First-principles data

| compound | case | theory | remark | result |
|---|---|---|---|---|
| SiO2 glass of ordinary density modelled by the bond-switching method | one CO molecule | PBE0-D3(BJ) on r2SCAN+rVV10 geometries | not checked against measurements; the glass is a bond-switching model | solution energy E_sol at the lowest-energy site (gas-phase reference, negative = bound, median over 5 simulation cells) -0.32 eV |
| Si44N62H26 model of a-SiN:H with 20% hydrogen content | one H2 molecule | r2SCAN on r2SCAN+rVV10 geometries | not checked against measurements; the glass is a bond-switching model | solution energy E_sol at the lowest-energy site (gas-phase reference, negative = bound, median over 5 simulation cells) 0.04 eV |
| a-SiO2 with OH:Si = 1:6 (Si36O75H6 cell) | one N2 molecule | r2SCAN+rVV10 | not checked against measurements; the glass is a bond-switching model | solution energy E_sol at the lowest-energy site (gas-phase reference, negative = bound, median over 5 simulation cells) -0.29 eV; median solution energy over 5 cells with zero-point correction (most favourable site in each, relative to the free gas, negative if bound) -0.27 eV |
| a-SiBCN (8 at.% H, Si28B24N54C8H10 supercell) | one Ne atom | r2SCAN on r2SCAN+rVV10 geometries | not checked against measurements; the glass is a bond-switching model | solution energy E_sol at the lowest-energy site (gas-phase reference, negative = bound, median over 5 simulation cells) -0.06 eV |
| Si27C18O45H54 model of porous organosilicate glass (SiCOH) with two methyls for every three silicon atoms | one Ne atom | r2SCAN+rVV10 | not checked against measurements; the glass is a bond-switching model | solution energy E_sol at the lowest-energy site (gas-phase reference, negative = bound, median over 5 simulation cells) -0.11 eV; median solution energy over 5 cells with zero-point correction (most favourable site in each, relative to the free gas, negative if bound) -0.11 eV |
| amorphous phosphosilicate with a 1:8 phosphorus-to-silicon atom ratio (represented by Si32P4O74) | one CO2 molecule | PBE0-D3(BJ) on r2SCAN+rVV10 geometries | not checked against measurements; the glass is a bond-switching model | solution energy E_sol at the lowest-energy site (gas-phase reference, negative = bound, median over 5 simulation cells) -0.40 eV |
| borophosphosilicate glass with a 3:2:14 molar ratio of boron to phosphorus to silicon (model composition Si28B6P4O75) | one CO molecule | r2SCAN+rVV10 | not checked against measurements; the glass is a bond-switching model | solution energy E_sol at the lowest-energy site (gas-phase reference, negative = bound, median over 5 simulation cells) -0.31 eV; median solution energy over 5 cells with zero-point correction (most favourable site in each, relative to the free gas, negative if bound) -0.28 eV |
| hydrogenated amorphous silicon, with 10% H (modelled as H12Si108) | one HCl molecule | PBE0-D3(BJ) on r2SCAN+rVV10 geometries | not checked against measurements; a learned potential made the glass; for the intact gas, which may also react with the glass | solution energy E_sol at the lowest-energy site (gas-phase reference, negative = bound, median over 5 simulation cells) -0.25 eV |
| OSG (SiCOH) with one methyl group per Si atom (modeled as Si22C22O33H66) | one triplet O2 molecule | r2SCAN+rVV10 | not checked against measurements; the glass is a bond-switching model; the search can miss sites where the gas takes an electron or reacts | solution energy E_sol at the lowest-energy site (gas-phase reference, negative = bound, median over 5 simulation cells) -0.23 eV; median solution energy over 5 cells with zero-point correction (most favourable site in each, relative to the free gas, negative if bound) -0.21 eV |
| non-crystalline SiCN hydrogenated to 39 at.% H (cell formula Si36N22C28H54) | one CO2 molecule | rev-vdW-DF2 on r2SCAN+rVV10 geometries | not checked against measurements; the glass is a bond-switching model; for the intact gas, which may also react with the glass | solution energy E_sol at the lowest-energy site (gas-phase reference, negative = bound, median over 5 simulation cells) -0.41 eV |
| hydrogenated amorphous silicon carbonitride (SiCN:H) with 21% H (modelled as Si46N32C26H28) | one CO2 molecule | r2SCAN+rVV10 | not checked against measurements; the glass is a bond-switching model; for the intact gas, which may also react with the glass; in some cells counted from a lower form of the glass | solution energy E_sol at the lowest-energy site (gas-phase reference, negative = bound, median over 5 simulation cells) -0.44 eV; median solution energy over 5 cells with zero-point correction (most favourable site in each, relative to the free gas, negative if bound) -0.42 eV |
| amorphous silicon oxyfluoride (SiOF) whose F atomic fraction is 7% (represented by Si36F8O68) | one NH3 molecule | r2SCAN on r2SCAN+rVV10 geometries | not checked against measurements; the glass is a bond-switching model | solution energy E_sol at the lowest-energy site (gas-phase reference, negative = bound, median over 5 simulation cells) -0.39 eV |
| glassy HfO2 | one Ne atom | PBE0-D3(BJ) on r2SCAN+rVV10 geometries | not checked against measurements; a learned potential made the glass; in some cells a structure isn't fully relaxed | solution energy E_sol at the lowest-energy site (gas-phase reference, negative = bound, median over 5 simulation cells) 0.56 eV |
| glassy Si4O5N2 | one Ne atom | r2SCAN+rVV10 | not checked against measurements; a learned potential made the glass | solution energy E_sol at the lowest-energy site (gas-phase reference, negative = bound, median over 5 simulation cells) -0.16 eV; median solution energy over 5 cells with zero-point correction (most favourable site in each, relative to the free gas, negative if bound) -0.15 eV |
| hydrogenated amorphous carbon (a-C:H) with 36% H (modelled as C96H54) | one HCl molecule | r2SCAN+rVV10 | not checked against measurements; the glass is a bond-switching model; for the intact gas, which may also react with the glass | solution energy E_sol at the lowest-energy site (gas-phase reference, negative = bound, median over 5 simulation cells) -0.49 eV; median solution energy over 5 cells with zero-point correction (most favourable site in each, relative to the free gas, negative if bound) -0.45 eV |
| amorphous silicon oxycarbide with 9% C and no H (modelled as Si42C10O64) | one N2 molecule | r2SCAN on r2SCAN+rVV10 geometries | not checked against measurements; the glass is a bond-switching model; for the intact gas, which may also react with the glass | solution energy E_sol at the lowest-energy site (gas-phase reference, negative = bound, median over 5 simulation cells) -0.09 eV |
| hydrogenated amorphous silicon carbide (SiC:H) with 42% H (modelled as Si40C44H60) | one HCl molecule | rev-vdW-DF2 on r2SCAN+rVV10 geometries | not checked against measurements; the glass is a bond-switching model; for the intact gas, which may also react with the glass | solution energy E_sol at the lowest-energy site (gas-phase reference, negative = bound, median over 5 simulation cells) -0.18 eV |
| glassy Al3O3N | one Ar atom | rev-vdW-DF2 on r2SCAN+rVV10 geometries | not checked against measurements; a learned potential made the glass | solution energy E_sol at the lowest-energy site (gas-phase reference, negative = bound, median over 5 simulation cells) 2.07 eV |
| sp²-hybridized amorphous BN | one Ne atom | PBE0-D3(BJ) on r2SCAN+rVV10 geometries | not checked against measurements; the glass is a bond-switching model; in some cells counted from a lower form of the glass | solution energy E_sol at the lowest-energy site (gas-phase reference, negative = bound, median over 5 simulation cells) -0.09 eV |